Computed values

With r2SCAN, we obtain for Cu3Al5 in Amm2 a resistivity at 300 K of 8 μΩ cm.

Calculations on Mo2IrRh in I4/mmm with PBEsol yield a resistivity at 300 K of 7 μΩ cm.

Calculations on MoCuZn in P4mm with PBEsol yield a resistivity at 300 K of 14 μΩ cm.

With PBEsol, we obtain for Ru2Ga3 in I4/mmm a resistivity at 300 K of 23 μΩ cm.

With PBEsol, we obtain for Ir3Zn in I4/mmm a resistivity at 300 K of 9 μΩ cm.

With r2SCAN, we obtain for IrSn2 in Fm-3m a resistivity at 300 K of 15 μΩ cm.

Calculations on ScInZr2C4 in Cmmm (constrained to the ScInZr2N4 lattice) with r2SCAN yield a resistivity at 300 K of 27 μΩ cm.

With PBEsol, we obtain for YTi2Al4 in I4/mmm a resistivity at 300 K of 46 μΩ cm.

Calculations on Ru2CoAl3 in P-3m1 with PBEsol yield a resistivity at 300 K of 10 μΩ cm.

With r2SCAN, we obtain for Sc3CuIn3Si2 in P-62m a resistivity at 300 K of 38 μΩ cm.

With PBEsol, we obtain for W3MoAl2C2 in P3m1 (constrained to the Nb3MoAl2C2 lattice) a resistivity at 300 K of 44 μΩ cm.

Calculations on PtNiGeSi in Pmn21 with r2SCAN yield a resistivity at 300 K of 19 μΩ cm.

With r2SCAN, we obtain for Zr2InC in R3m a resistivity at 300 K of 15 μΩ cm.

Calculations on Ta5As2P3 in P-6m2 with PBEsol (remark: doubtful) yield a resistivity at 300 K of 21 μΩ cm.

With PBEsol, we obtain for ZrHfGe2Sb2 in P4mm a resistivity at 300 K of 19 μΩ cm.

Calculations on infinite-layer CaCuO2 (+0.8% isotropic strain within the (110) plane) with r2SCAN yield a resistivity at 300 K of 7 μΩ cm.

With PBEsol, we obtain for Sc3Ir2Cu in P4/mmm a resistivity at 300 K of 12 μΩ cm.

Calculations on Pt5ZnAl2 in Cmmm with PBEsol yield a resistivity at 300 K of 20 μΩ cm.

Calculations on Ti2MoAl5 in Pmm2 with PBEsol yield a resistivity at 300 K of 51 μΩ cm.

With PBEsol, we obtain for YRu2P2 in I4/mmm a resistivity at 300 K of 18 μΩ cm.

With PBEsol, we obtain for Y3IrNi2Al3 in P-62m (constrained to the Y3IrPd2Al3 lattice) a resistivity at 300 K of 58 μΩ cm.

Calculations on C15 NaPt2 with PBEsol yield a resistivity at 300 K of 12 μΩ cm.

With r2SCAN, we obtain for MgZrGa6 in P4/mmm a resistivity at 300 K of 21 μΩ cm.

With r2SCAN, we obtain for LaNiRuSi2 in I-4m2 a resistivity at 300 K of 20 μΩ cm.